DFT-PBEsol predicts that a K dopant on a Eu site (KEu) (8-fold site) in intermetallic Eu5Bi3 in P6_3/mcm (1 of 20 replaced) has an electronic DOS in a window of about ±0.4 eV centered on the Fermi energy of 3.977 states/eV per atom, a spin polarisation near the Fermi level of 98.55 %, a total magnetization of the cell of 136 μB and a largest atomic spin magnetic moment of 7.001 μB.
DFT-r2SCAN predicts that the (11-20) surface of Ba2AuCuAs2 in P-6m2 (4.4 Å film) has a mean NN distance of 2.626 Å, a film thickness (nucleus to nucleus) of 2.586 Å and a separation of the closest pair of atoms of 2.288 Å.
MACE-MPA-0 (machine-learned potential) predicts that the intermetallic Hf2PdAu3(110) surface in P4mm (d_slab = 9.9 Å) has a surface energy γ of 1.2 J/m^2.
DFT (LDA) gives intermetallic MgZnIn in P-6m2 (remark: doubtful: it includes the strain energy of another functional's geometry) an enthalpy of formation of 0.0 eV per atom.
r2SCAN+rVV10 predicts that a Mn dopant on a Ta site (MnTa) in L12 TaIr3 in Pm-3m (1 of 8 replaced) has an electronic DOS in a window of about ±0.4 eV centered on the Fermi energy of 0.456 states/eV per atom, a spin polarisation near the Fermi level of 15.20 %, a total magnetization of the cell of 3.832 μB and a largest atomic spin magnetic moment of 3.925 μB.
DFT-PBEsol gives a Ga dopant on an Ag site (GaAg) in silver aluminium telluride (AgAlTe2) in I-42d (1 of 8 replaced) a calculated electronic gap between occupied and empty levels of 0.000 eV.
DFT-r2SCAN predicts that a neutral As antisite on the Ag site (AsAg) in ordered Sr0.5Ca0.5AgAs in P-3m1 (vs. pure elements, 24 atoms/cell) has an E_form of 0.9 eV.
DFT (LDA) gives U2SbN2 in I4/mmm an enthalpy of formation of -1.3 eV per atom.
DFT-r2SCAN predicts that the (100) facet of Pb2CdS3 (lead cadmium sulfide) in Imm2 (d_slab = 4.2 Å) has a calculated minimum vertical band gap of 2.207 eV.
PBE0 gives an Al dopant on a Ti site (AlTi) in zinc fluorotitanate (ZnTiF6) in P-31c (1 of 6 replaced) a calculated maximum gap around the Fermi energy of 5.859 eV, a calculated electronic gap between occupied and empty levels of 1.491 eV, a total magnetization of the cell of 1 μB and a largest atomic spin magnetic moment of 0.152 μB.
DFT-PBEsol predicts that the intermetallic VMo4(0001) surface in R-3m (d_slab = 13.4 Å) has an electronic DOS in a window of about ±0.2 eV centered on the Fermi energy of 0.866 states/eV per atom.
PET-MAD-S 1.6 (machine-learned potential) predicts that the intermetallic PtAuAgZn(110) surface in P4mm (d_slab = 4.1 Å) has a surface energy γ of 1.3 J/m^2.
DFT-PBEsol gives Rb3NbS2Te2 in Fmm2 a volume per atom of 37 Å^3/atom.
PET-OMAD-S (machine-learned potential) predicts that intermetallic MgLa4Cu in P4/mmm (remark: doubtful: it relaxed to a cell whose proportions differ from the given one's by over 8%) has an enthalpy of formation of -0.2 eV per atom.
DFT-r2SCAN gives the YNbAsO(100) surface in P4/nmm (d_slab = 9.8 Å) an electronic DOS in a window of about ±0.2 eV centered on the Fermi energy of 0.437 states/eV per atom.
As measured, ZrBr2 (phase not stated) has a formation enthalpy of -404.6 kJ/mol. vdW-DF-cx predicts that zirconium(II) bromide (ZrBr2) in R-3 (remark: doubtful: it includes the strain energy of another functional's geometry) has an enthalpy of formation of -1.6 eV per atom.
vdW-DF3-opt2 gives the (10-10) surface of Hf3C2N in P-3m1 (11.2 Å film) a workfunction of 4.6 eV.
TM gives the (110) facet of strontium carbonate (SrCO3) in Ama2 (d_slab = 10.7 Å) (remark: doubtful: it includes the strain energy of another functional's geometry) a surface energy γ of 0.3 J/m^2.
DFT-PBEsol gives the (100) facet of Tc2P3 (technetium phosphide) in C2/m (d_slab = 20.4 Å) a surface energy γ of 1.4 J/m^2.
DFT-r2SCAN gives a neutral Ta vacancy defect (Va_Ta) (site 2 of 2) in Ta3VN4 (tantalum vanadium nitride) in P-6m2 (supercell size: 32 atoms) a mean outward displacement of first-shell atoms from the defect site of 0.064 Å and a maximum change in position of a host atom of 0.143 Å.
LAK predicts that ordered Ta0.75Nb0.25Cr2 in P-4m2 has an electronic DOS in a window of about ±0.4 eV centered on the Fermi energy of 0.892 states/eV per atom.
rev-vdW-DF2 gives Pd3NiGe4 (palladium nickel germanide) in Pm an electronic DOS in a window of about ±0.4 eV centered on the Fermi energy of 0.306 states/eV per atom.
PET-OMAD-S (machine-learned potential) predicts that Ta3Al2 in P4/mbm has a C44 of 124.5 GPa, a ν_H of 0.254, a longitudinal wave speed c_L in a polycrystal of 5.031 km/s, a shear sound speed (polycrystalline) of 2.890 km/s and a θ_D from the mean sound velocity of 374.9 K.
DD-RSH-CAM predicts that an In dopant on a Cd site (InCd) in TlCdZrF7 (thallium cadmium zirconium fluoride) in Cmcm (1 of 4 replaced) has a calculated maximum gap around the Fermi energy of 3.913 eV, a calculated electronic gap between occupied and empty levels of 3.480 eV, a total magnetization of the cell of 1 μB and a largest atomic spin magnetic moment of 0.620 μB.
DFT-HSE06 predicts that a (001) film of intermetallic Co2Ni (roughly 10 Å in thickness, corresponding to a {100} face of the cubic parent) has a magnetization M of 1.5 μB/atom.
DFT-PBEsol gives Zr4Zn2In5 in P2/m an electronic DOS in a window of about ±0.4 eV centered on the Fermi energy of 0.475 states/eV per atom.
HSE12s predicts that the ordered Mg1.5Zn4.5Al(010) surface in Immm (d_slab = 9.5 Å) (remark: doubtful) has an electronic DOS in a window of about ±0.2 eV centered on the Fermi energy of 0.283 states/eV per atom.
SevenNet-l3i5 (machine-learned potential) gives BaCaAg2Zn2 in P-3m1 a C44 of 7.31 GPa, a ν_H of 0.357, a longitudinal wave speed c_L in a polycrystal of 3.243 km/s, a shear sound speed (polycrystalline) of 1.529 km/s and a θ_D from the mean sound velocity of 172.4 K.
DFT-HSE06 predicts that the (0001) surface of hexagonal K3Bi in P63/mmc (5.4 Å film) has an EA of 1.8 eV.
r2SCAN+SOC predicts that Sc4CSb2 in I4/mmm has an electronic DOS in a window of about ±0.4 eV centered on the Fermi energy of 0.735 states/eV per atom.
DFT-HSE06 predicts that a neutral Pd vacancy defect (VPd) in palladium(II) oxide chloride (Pd2OCl2) in I4_1/amd (vs. pure elements, 30 atoms/cell) (remark: doubtful: it includes the strain energy of another functional's geometry) has an E_form of 3.1 eV.
SOGGA gives the (10-11) facet of dibarium nitride (Ba2N) in R-3m (d_slab = 16.8 Å) a workfunction of 2.0 eV.